DFT results

Within SevenNet-0 (machine-learned potential), phosphorus replacing germanium (P_Ge) (site 1 of 6) in Ge₃Si (R3m, #160) (1 in every 24 substituted) is found to have a ΔE_sub of 0.02 eV.

Pb₂SeTe(100) (Pmn2₁, #31) (film thickness 9.1 Å) was studied in TM (remark: doubtful: it includes the strain energy of another functional's geometry), where its surface formation energy equals 0.35 J m⁻².

Within HISS, the (100) surface plane of vanadium nitride V₈N (P4₂/mnm, #136) (film thickness 4.3 Å) (remark: doubtful: it includes the strain energy of another functional's geometry) is found to have a surface formation energy of 3.05 J m⁻².

Within HSE06, Y₂FeCo₃ intermetallic (P6₃/mmc, #194) is found to have a density of states within about 0.4 eV of the Fermi energy of 0.467 states/eV per atom, a spin polarization ratio near the Fermi energy of -25.52 % and a maximum local spin moment of 2.939 μB.

Within rVV10, a sheet of InGa₃TeSe₃ (Cm, #8) (number of layers: 2) is found to have a cleavage energy of 0.32 J m⁻².

The (001) surface plane of zinc oxide ZnO (Pnma, #62) (film thickness 13.0 Å) was studied in PBEsol, where its ionization potential (IP) equals 5.37 eV. Experiment gives ZnO (P63mc) an ionisation energy of 8 eV (approximate).

The (100) surface plane of Ni₂AuZn intermetallic (Pmmn, #59) (film thickness 4.2 Å) was studied in PBEsol+DMFT, where its largest long-lived d-shell local moment in the paramagnetic state equals 0.422 μB, its largest instantaneous d-shell magnetic moment equals 0.991 μB and its quasiparticle mass enhancement equals 2.828.

Within optB88-vdW, a neutral tin monovacancy (V_Sn) in La₃IrNi₂Sn₃ intermetallic (P31m, #157) (relative to the pure elements, supercell of 27 atoms) (remark: doubtful: it includes the strain energy of another functional's geometry) is found to have a formation energy E_f of 2.22 eV.

the gallium aluminum telluride Ga₂AlTe₄ (I4̄2m, #121) was studied in PET-OMAD-S (machine-learned potential), where its ΔHf equals -0.23 eV/atom.

Mg₂Ga₂Al₃ intermetallic (C2/m, #12) was studied in HSE03, where its density of states within about 0.4 eV of the Fermi energy equals 0.272 states/eV per atom.

Within r2SCAN, a neutral Pd vacancy in Zr2Nb2Pd (I4/mmm) (25-atom cell) is found to have an avg. 1NN radial relaxation around the defect (+ outward, − inward) of -0.039 Å and a displacement d_max of the most displaced host atom of 0.052 Å.

A neutral Al-on-Ag antisite (site 3 of 3) in Ag5Al (P4/mmm) (24-atom cell) was studied in AM05, where its density of states within about 0.4 eV of the Fermi energy equals 0.256 states/eV per atom.

The (112̄0) surface plane of scandium hafnium nitride ScHf₂N₃ (P3̄m1, #164) (film thickness 9.5 Å) was studied in HSE06, where its work function equals 3.05 eV.

the barium silver vanadium selenide BaAg₂VSe₄ (I222, #23) was studied in PBEsol, where its ρ_calc equals 5.912 g cm⁻³, its mean nearest-neighbour distance equals 2.522 Å, its a equals 6.737 Å, its b lattice parameter equals 7.315 Å, its c-axis length equals 8.206 Å and its mean nearest-neighbour (NN) distance of selenium for a coordination number of 3 equals 2.589 Å.

NiAuAgIn₂ intermetallic (P3m1, #156) was studied in optB86b-vdW, where its calculated bandgap equals 0.00 eV.

The (101) surface of PdAuIn4 (P4/mmm) (11.1 Å film) was studied in HSE06 (remark: doubtful: it includes the strain energy of another functional's geometry), where its surface formation energy equals 0.77 J m⁻².